crystal; symmetry; case; theory; result
BiLaRb2S4; P2/m; -; DFT (r2SCAN); "lattice parameter a 7.336 angstrom; unit-cell parameter b 4.244 angstrom; unit-cell edge length c 8.055 angstrom"
Pb4SeSnTe4; R-3m; -; DFT (r2SCAN); "lattice parameter a 4.546 angstrom; unit-cell edge length c 55.70 angstrom"
anti-K2NiF4-type Br2K4O; -; Se_Br, 1 in 10; DFT (r2SCAN); "lattice parameter a 5.109 angstrom; unit-cell edge length c 16.57 angstrom; ⟨d_NN⟩ (dopant site, 9-fold coordination) 3.369 angstrom; ΔV/V (per-atom volumes) -0.959 %"
CaCl6CsMn; C2; -; hybrid DFT (HSE06); "lattice parameter a 7.019 angstrom; unit-cell parameter b 11.35 angstrom; unit-cell edge length c 7.724 angstrom; ρ_calc 2.381 g/cc; mean distance to the closest neighbouring atom 2.547 angstrom; conventional unit-cell parameter β 92.30 deg"
C5Hf2Nb2W; R3m; P_C (next to 6 Hf), 1 in 20; DFT (r2SCAN); "lattice parameter a 3.219 angstrom; unit-cell edge length c 39.36 angstrom; ⟨d_NN⟩ (dopant site, 6-fold coordination) 2.439 angstrom; ΔV/V (per-atom volumes) 2.394 %"
chalcopyrite zinc germanium arsenide; -; Bi_Ge, 1 in 8; DFT (r2SCAN); "lattice parameter a 5.718 angstrom; unit-cell edge length c 11.34 angstrom; ⟨d_NN⟩ (dopant site, 4-fold coordination) 2.747 angstrom; ΔV/V (per-atom volumes) 2.852 %"
Pt4S7Se3Sn; P3m1; -; r2SCAN+D3(BJ); "lattice parameter a 3.621 angstrom; unit-cell edge length c 26.54 angstrom"
CuGaW2O8; C2/c; P substituting for O (next to 1 Cu and 2 W), 1 in 32; DFT (r2SCAN); "lattice parameter a 9.399 angstrom; unit-cell parameter b 11.44 angstrom; unit-cell edge length c 4.953 angstrom; ⟨d_NN⟩ (dopant site, 3-fold coordination) 2.261 angstrom; ΔV/V (per-atom volumes) 3.456 %"